Simulation summary

According to r2SCAN meta-GGA, the (101) face of ScSn2 in I41/amd (Sc-terminated, with Sn, Sn, Sc and Sn beneath) has a direction-averaged surface stress (tensile positive) of 1.7 N/m.

At the r2SCAN+rVV10 with HSE06 band edges level, a Mg substitutional on Al in Sr2TbAlSe5 in Cmc21 (under the most favorable growth conditions for the defect) shows a defect formation energy with EF halfway between the VBM and CBM of 0.08 eV.

At the r2SCAN meta-GGA level, the (001) surface of Li4Ce3Ge4 in Immm (ending in 2 Li over Ge and, on the other side, ending in Ce over CeGe2) shows an average surface energy of 1.13 J m⁻² and a mean tensile surface stress averaged over in-plane directions of 0.3 N/m.

According to r2SCAN meta-GGA, S at infinite dilution in ScMnGe in P-62m (remark: it replaces Ge) has an E_sol at the solubility limit of 1.41 eV and a solute-induced volume change of -5.9 Å³ per solute atom.

According to r2SCAN meta-GGA, the (01-12) face of ScFe6Ge4 in R-3m (Ge-terminated, with 2 Fe beneath) has a direction-averaged surface stress (tensile positive) of 2.0 N/m.

According to r2SCAN+rVV10 with HSE06 band edges, interstitial H in Sc2GeTe4 in C2/m (under the most favorable growth conditions for the defect) has an E_form at the VBM (q = +1) of 1.35 eV and an E_form at the VBM (q = -1) of 1.83 eV.

According to r2SCAN with HSE06 band edges, a Cr substitutional on Zn in Cu2ZnIn2S5 in Cm has a (0/+1) donor level above the valence band of 0.46 eV and a (0/+1) donor level below the conduction band of 0.70 eV.

According to r2SCAN+rVV10, the (0001) surface of WS2 in P-6m2 (ending in S over W, S, S, W, S and S) has a change in distance of the outermost S atoms from the slab midplane on relaxation of 0.00 Å.

According to r2SCAN+U, alpha-nickel molybdate has a hull distance of 0.0 meV atom⁻¹ and a calculated density of 4.92 g cm⁻³.

At the HSE06 hybrid DFT level, the (001) face of Hf2Pd2InSb in I-42d (terminated by a half layer of Pd, with Hf2InSb beneath, from the bulk band edges) shows an E_vac − E_CBM of 3.79 eV.

At the r2SCAN with HSE06 band edges level, a Mn substitutional on Zn in wurtzite zinc oxide (under the most favorable growth conditions for the defect) shows a defect formation energy with EF halfway between the VBM and CBM of -0.14 eV.

At the r2SCAN with HSE06 band edges level, a N substitutional on O in BaSi4O9 in P-6c2 (Wyckoff position 6k (0.4, 0.26, 0.25), at the defect's most favourable chemical potential limit) shows a defect formation energy with EF halfway between the VBM and CBM of 1.47 eV.

According to r2SCAN+rVV10, the (100) face of C10H4O4Pb in P-1 (terminated by PbO (out of PbCO3), with a half layer of H, C, O, CO2 (out of PbCO3) and 2 C beneath) has a surface energy per unit area of 0.20 J m⁻².

At the HSE06 hybrid DFT level, the (101) face of RbPrTe4 in P4/nbm (Te-terminated, with Te and RbPr beneath, from the bulk band edges) (remark: 4f levels left out) shows an ionization potential (IP) of 4.02 eV.

According to r2SCAN with HSE06 band edges, a Nd substitutional on Hf in zircon-type hafnium silicate (remark: further charges may be stable) has an emission linewidth at 300 K for electron capture by the 0 charge state of 0.70 eV.

According to r2SCAN with HSE06 band edges, a native Ag interstitial in 2H delafossite silver aluminate (host decomposition products as atomic reservoirs) has a defect formation energy with EF halfway between the VBM and CBM of 5.07 eV.

At the r2SCAN+U level, the (010) face of cobalt metagermanate in C2/c (terminated by 2 O, with Co beneath) shows a direction-averaged surface stress (tensile positive) of 1.2 N/m.

At the HSE06 hybrid DFT level, a Cl substitutional on S in Sc2TeS2 in Immm (remark: further charges may be stable) shows a (0/+1) donor level above the valence band of 1.50 eV and a (0/+1) donor level below the conduction band of 0.03 eV.

At the r2SCAN meta-GGA level, the (111) face of UTcC2 in Pnma (terminated by C (out of UC), with U, Tc, C, Tc, U (out of UC) and 4 C beneath) shows a site-projected magnetic moment of the outermost U atoms of 1.11 μB.

At the HSE06 hybrid DFT level, the (011) face of Rb2AgVS4 in Fddd (Rb-terminated, with S beneath, from the bulk band edges) shows an ionization potential (IP) of 4.50 eV.

At the r2SCAN+rVV10 with HSE06 band edges level, interstitial H in PtN2S2 in C2/m (in the growth that favours it most) shows a defect formation energy with EF halfway between the VBM and CBM of 1.30 eV.

According to HSE06 hybrid DFT, interstitial H in LaZnSbO in P4/nmm has a (-1/+1) transition level above the valence band of 0.25 eV and a (-1/+1) transition level below the conduction band of 0.33 eV.

At the r2SCAN with HSE06 band edges level, a Sb substitutional on Ge in chalcopyrite magnesium germanium phosphide (under the most favorable growth conditions for the defect) shows a defect formation energy with EF halfway between the VBM and CBM of 1.12 eV.

At the HSE06 hybrid DFT level, the (120) surface of wurtzite-stannite Cu2HgGeS4 in Pmn21 (ending in Ge over CuS, from the bulk band edges) shows an E_vac − E_CBM of 4.66 eV.